Compound & Symmetry & measured & Functional & Result \\
\hline
Ta$_{2}$WTe & P4/nmm & - & DFT (PBE) & density 13.51 g/cm³; cohesive energy 6.89 eV/atom; states at Fermi level 0.74 per eV per atom \\
CuF$_{2}$ & Pbca & CuF2 (P21/c): density = 4.85 g/cm³, cohesive energy = 3.55 eV per atom (heats of formation) & r2SCAN meta-GGA & density 5.12 g/cm³; energy above competing phases 13 meV/atom; cohesive energy 3.70 eV/atom \\
TiTaSi$_{4}$ & P6$_{2}$22 & - & r2SCAN meta-GGA & density 6.65 g/cm³; energy above competing phases 1 meV/atom; cohesive energy 5.73 eV/atom; states at Fermi level 0.21 per eV per atom \\
LaThI & P6$_{3}$mc & - & r2SCAN+rVV10 & density 7.89 g/cm³; energy above competing phases 349 meV/atom; cohesive energy 4.55 eV/atom; states at Fermi level 0.75 per eV per atom \\
Ta$_{3}$Mo$_{2}$C$_{2}$N$_{3}$ & Amm2 & - & r2SCAN+rVV10 & density 12.59 g/cm³; energy above competing phases 38 meV/atom; cohesive energy 7.58 eV/atom; states at Fermi level 0.06 per eV per atom \\
PrRe$_{2}$Si$_{2}$ & Imma & - & DFT (PBE) & density 10.31 g/cm³; energy above competing phases -22 meV/atom; states at Fermi level 0.39 per eV per atom \\
Sc$_{2}$NiB$_{6}$ & P2/m & - & DFT (PBE) & density 4.26 g/cm³; energy above competing phases 15 meV/atom; cohesive energy 6.26 eV/atom; states at Fermi level 0.25 per eV per atom \\
LuBiO & P4/nmm & - & HSE06 hybrid DFT & density 10.11 g/cm³; energy above competing phases 168 meV/atom \\